At the PBEsol level, Sr3Ta2O8 (space group R-3m) shows an effective mass of electrons of 0.42 m_0.

At the r²SCAN+D3(BJ)-ATM level, RbClF6 (space group R-3m) (remark: doubtful) shows an effective mass of electrons of 2.87 m_0.

According to LDA, Cu2InAlSeS3 (space group P1) has an effective mass of electrons of 0.11 m_0.

At the PBEsol level, LaTlSe2 (space group P63/mmc) shows an effective mass of electrons of 0.98 m_0.

At the mBJ level, Cu3NbSe3Te (space group R3m) shows an effective mass of electrons of 1.13 m_0.

At the GLLB-SC level, SrSe3 (space group P-421m) shows an effective mass of electrons of 0.67 m_0.

According to r2SCAN, ScInN2 (space group Pmmn) (remark: doubtful) has an effective mass of electrons of 0.75 m_0.

At the SCAN level, Mg3BeN2O (space group P4/mmm) shows an effective mass of electrons of 0.27 m_0.

At the SCAN+rVV10 level, ScGaAl2N4 (space group P-42m) shows an effective mass of electrons of 0.31 m_0.

At the r2SCAN level, Cd4S2SeTe (space group R3m) shows an effective mass of electrons of 0.10 m_0.

According to r2SCAN, K3YNb2O8 (space group P-3m1) has an effective mass of electrons of 1.04 m_0.

According to r2SCAN, CdZn3Si2O8 (space group R-3m) has an effective mass of electrons of 0.32 m_0.